K$_3$Cl$_2$Br [I4/mmm, tetragonal], +3% uniaxial strain along [110]; TPSS; calculated direct gap E$_g$,dir 5.204 eV
Bi$_2$Sr$_4$O [I4/mmm, tetragonal]; DFT-PBE; bulk modulus 38 GPa